crystal  symmetry  theory  largest local magnetic moment (spin contribution) [Bohr magnetons]
V2CoNiSiGe  I212121  BLYP  0.501